DFT results

## ScNi4Si [Cmmm], (010) surface, no spin
r2SCAN results
surface energy: 2.14 J/m2

## ZrNbB2 [No. 38]
r2SCAN results
net moment: 0.00 μB/atom